Simulation summary

Formula  Case  Theory  Remark  Result
Hf-substituted rutile TiO2 (1 Hf_Ti per 8-f.u. cell)  (110) film at +2% biaxial strain, space group Cm, the ideal rutile cell's axes a ≤ b, single domain at 0 K and fixed strain  DFT-LDA  the same calculation in r2SCAN+rVV10 missed its lab check; functionals disagree on whether it's polar; for one orientation of the dopants; the cell is polar, so this may be a frozen ferroelectric's response; its symmetry isn't settled; undoped rutile TiO2 comes out much too soft  large-signal ε_r (E ⊥ film plane, ±1 MV/cm) 85.8; P(1 MV/cm) − P(0) along the film normal 7.51 μC cm⁻²; out-of-plane W_st at 1 MV/cm 3.68 J/cm³
bcc W(110) with one adsorbed Ti atom per cell  114 Å² surface cell  r²SCAN + Boltzmann transport  this method missed its lab check; a lower electronic state was found but not used  drift-momentum loss fraction 1 − p on electron scattering (specular = 0) 0.405; current-direction-averaged slope of film resistivity versus inverse thickness per surface, thick-film limit 5.89 μΩ cm nm; Δρ·d per surface, thick-film limit, I ∥ [001] 7.54 μΩ cm nm; Δρ·d per surface, thick-film limit, I ∥ [1-10] 4.24 μΩ cm nm; diffuse scattering cross-section per defect, σ_diff 41.4 Å²; Δ(ρt) relative to the clean surface, per defect per nm² 6.02 μΩ cm nm
process e⁻ + TiF3(NH2) → TiF3 + NH2⁻ (dissociative attachment, gas phase)  -  PBE0-D3(BJ)//ωB97X-D3(BJ)  not checked against measurements  thermodynamic threshold energy at 0 K 2.91 eV
gaseous tetramethoxysilane (Si(OMe)4)  Si atom (bonded to 4 O), isolated molecule  HSE06 ΔSCF on r²SCAN+rVV10 geometries  -  vacuum-referenced Si 2p3/2 core-level binding energy calibrated against one experimental peak 107.79 eV; Si 2p3/2 XPS peak shift in binding energy, referenced to Si with 4 bonded H neighbours in SiH4 vapour 0.69 eV
Ti substituting for Si at the (112)[1-10] symmetric tilt grain boundary in C11b WSi2  one solute atom per 0.82 nm²  DFT (PBEsol)  not checked against measurements  Rice-Wang embrittlement energy per solute atom, signed negative for embrittlers and positive for cohesion enhancers, solute at its lowest-energy site on either fracture surface 0.43 eV
In-Ga-Zn oxide (amorphous, 3:1:2 metal atomic ratio)  In atom (bonded to 5 O; to 6 O without the defect; 3.21 Å from the defect) at interstitial H (charge -1; as a hydroxyl; nearest metals In at 2.3 Å, In at 2.4 Å, In at 2.4 Å, In at 2.8 Å and In at 2.9 Å)  HSE06 on r²SCAN geometries  such values missed their lab check, which had only other elements; a learned potential made the glass; it may ionize in a larger cell; metals trap two of the electrons, and in HSE06 such forms are almost never as stable as charge +1; the sign means little, as η is near 1  C_Q(¹¹⁵In) -169 MHz
In-Ga-Zn oxide (amorphous, 2:1:1 metal atomic ratio)  In atom (bonded to 6 O; 3.64 Å from the defect) at interstitial H (charge -1; as a hydroxyl; nearest metals Ga at 2.4 Å, Ga at 2.7 Å, In at 2.7 Å, Ga at 2.8 Å and Ga at 3.1 Å)  LAK on r²SCAN geometries  such values missed their lab check, which had only other elements; a learned potential made the glass; the structure isn't a minimum in HSE06; it may ionize in a larger cell; metals trap two of the electrons, and in HSE06 such forms are almost never as stable as charge +1; the sign means little, as η is near 1  C_Q(¹¹⁵In) -193 MHz
dissociative ionization of gas-phase InCl2(PH3) by electron impact to give InCl(PH3)⁺ + Cl + 2e⁻  -  B2GP-PLYP-D3(BJ)//ωB97X-D3(BJ)  not checked against measurements  thermodynamic threshold energy at 0 K 10.31 eV
elementary step SiHBr2* → SiHBr* + Br* over the silicon-terminated (021) facet of C49-phase TiSi2 (axis convention a < c < b)  -  harmonic transition-state theory on optB88-vdW//rev-vdW-DF2  the same calculation in rev-vdW-DF2 missed its lab check on barriers; the surface itself rearranges; no saddle, as the path falls straight to the products  log10(k_1/s⁻¹), forward step, T = 200 °C 10.9; log10(k_1/s⁻¹), forward step, T = 300 °C 11.1; log10(k_1/s⁻¹), forward step, T = 400 °C 11.3; common logarithm of the rate constant of the back reaction in s⁻¹ per site, at 300 °C and unit coverages 6.3
wurtzite AlN with 33.3% Lu on the cation sublattice  (0001) epitaxial film, biaxial strain of 0%, alloy modelled by one Al32Lu16N48 SQS, spatially uniform P reversal passing through hexagonal BN-like layers  r²SCAN+rVV10  -  V/N_cation at the transition state 22.29 Å^3; axial ratio c/a at the transition state 1.418; calculated energy gap (at the transition state) 1.80 eV
amorphous In-Ga oxide (In:Ga = 1:1)  In atom (bonded to 5 O and 1 H; to 5 O without the defect; 1.99 Å from the defect) at an O vacancy holding one H (charge +1; as H on metal; the missing O was bonded to 3 In; nearest metals In at 2.0 Å, In at 2.2 Å, In at 2.5 Å, Ga at 3.4 Å and In at 3.4 Å)  r2SCAN meta-GGA  such values missed their lab check, which had only other elements; a learned potential made the glass  C_Q(¹¹⁵In) -352 MHz; η_Q 0.78
bare Ru(0001) vs. methylated amorphous SiO2 standing in for SiOCH, σ(Si-CH3) = 2.8 nm⁻², σ(OH) = 1.4 nm⁻²  initial uptake of tricarbonyl(trimethylenemethane)ruthenium after the inhibitor bis(dimethylamino)dimethylsilane (100 Pa; a layer with a one-molecule gap in each cell wherever it stays, which leaves SiOCH with none), P_prec = 10 Pa  transition-state theory on optB88-vdW//r²SCAN+rVV10 (no better than guessing on published processes)  r2SCAN+rVV10 missed its lab check on sticking probabilities; first steps on ideal surfaces, not a film's selectivity; one patch of a glass that a learned potential made; the slab may have a lower form; this approach missed its lab check on selectivity; uptake on Ru(0001) may be too high; uptake on SiOCH may be too low  log10 of the uptake rate ratio of Ru(0001) to SiOCH at 150 °C 8.2